{"formula": "tetragonal Fe2Ni", "sg": "#139", "xc": "G0W0 from PBEsol", "G0W0/PBEsol hot-electron lifetime at 2 eV [fs]": 2.1, "inelastic mean free path λ for electrons at 2 eV from one-shot GW with a PBEsol starting point [nm]": 0.8, "inelastic mean free path λ for electrons at 5 eV from one-shot GW with a PBEsol starting point [nm]": 1.2, "hole lifetime at 2 eV (G0W0 on PBEsol) [fs]": 2.6, "hole λ_inel (2 eV, G₀W₀ on PBEsol) [nm]": 0.5, "majority/minority spin ratio of the hot-electron mean free path at 2 eV from one-shot GW on top of PBEsol": 27.2}
{"formula": "monoclinic Mn3FeNi6", "sg": "#6", "case": "start: PBEsol", "xc": "G0W0 from PBEsol", "G0W0/PBEsol hot-electron lifetime at 2 eV [fs]": 3.4, "inelastic mean free path λ for electrons at 2 eV from one-shot GW with a PBEsol starting point [nm]": 0.9, "hole lifetime at 2 eV (G0W0 on PBEsol) [fs]": 2.5, "hole λ_inel (2 eV, G₀W₀ on PBEsol) [nm]": 0.3, "inelastic mean free path λ for electrons at 5 eV from one-shot GW with a PBEsol starting point [nm]": 1.0, "majority/minority spin ratio of the hot-electron mean free path at 2 eV from one-shot GW on top of PBEsol": 31.3}
{"formula": "tetragonal SnSb2", "sg": "#123", "case": "start: PBEsol", "xc": "G0W0 from PBEsol", "G0W0/PBEsol hot-electron lifetime at 2 eV [fs]": 12.9, "inelastic mean free path λ for electrons at 2 eV from one-shot GW with a PBEsol starting point [nm]": 19.0, "hole lifetime at 2 eV (G0W0 on PBEsol) [fs]": 8.1, "hole λ_inel (2 eV, G₀W₀ on PBEsol) [nm]": 9.5, "inelastic mean free path λ for electrons at 5 eV from one-shot GW with a PBEsol starting point [nm]": 3.5}
{"formula": "Fe5SiB2", "sg": "I4/mcm", "xc": "G0W0 from PBEsol", "G0W0/PBEsol hot-electron lifetime at 2 eV [fs]": 2.5, "inelastic mean free path λ for electrons at 2 eV from one-shot GW with a PBEsol starting point [nm]": 0.7, "inelastic mean free path λ for electrons at 5 eV from one-shot GW with a PBEsol starting point [nm]": 0.4, "hole lifetime at 2 eV (G0W0 on PBEsol) [fs]": 3.0, "hole λ_inel (2 eV, G₀W₀ on PBEsol) [nm]": 0.3, "majority/minority spin ratio of the hot-electron mean free path at 2 eV from one-shot GW on top of PBEsol": 4.7}
{"formula": "rock salt ThN", "sg": "#225", "case": "start: PBEsol", "xc": "G0W0 from PBEsol", "G0W0/PBEsol hot-electron lifetime at 2 eV [fs]": 9.1, "inelastic mean free path λ for electrons at 2 eV from one-shot GW with a PBEsol starting point [nm]": 3.5, "hole lifetime at 2 eV (G0W0 on PBEsol) [fs]": 15.3, "hole λ_inel (2 eV, G₀W₀ on PBEsol) [nm]": 7.5, "inelastic mean free path λ for electrons at 5 eV from one-shot GW with a PBEsol starting point [nm]": 0.5}